Computed values

Bi2Cu2ZrO4Se2 (I4/mmm)
functional: r2SCAN shifted to the HSE06 gap + spin-orbit coupling
refractive index at 589 nm (across c): 3.24
refractive index at 589 nm (along c): 4.06

orthorhombic AgZr₂C (Cmcm, no. 63)
functional: r²SCAN
mean Bader basin volume (Zr): 14.6 Å³
mean Bader basin volume (Ag): 23.6 Å³
mean Bader basin volume (C): 14.7 Å³

tetragonal WSrLiF₈ (I4̄, no. 82)
functional: r2SCAN+U
formation energy: -3.3 eV/atom

monoclinic AgLiRbBr₃ (P2₁/m, no. 11)
functional: r2SCAN+rVV10
field gradient Vzz (Rb): -1.36 ×10²¹ V/m²
field gradient's asymmetry (Rb): 0.40
quadrupole coupling size (Rb): 4.38 MHz
highest NQR line (Rb): 2.25 MHz
field gradient Vzz (Li): 0.04 ×10²¹ V/m²
field gradient's asymmetry (Li): 0.40

trigonal ReLiNaBr₆ (P3̄1c, no. 163)
functional: r2SCAN+rVV10
mean electron effective mass: 7.00 m_e

monoclinic CoCu₂Rb₃F₉ (C2, no. 5)
functional: r2SCAN+U
mean Bader basin volume (Rb): 21.7 Å³
mean Bader basin volume (Cu): 9.0 Å³
mean Bader basin volume (Co): 9.1 Å³
mean Bader basin volume (F): 13.1 Å³

LiC12 (P6/mmm)
functional: r2SCAN+rVV10
width of hyperbolic range: 0.00 eV
mean interband ε2 from 800 to 2500 nm: 1.2

monoclinic KRb₂CsCl₄ (P2/m, no. 10)
functional: HSE06
theoretical band gap: 6.2 eV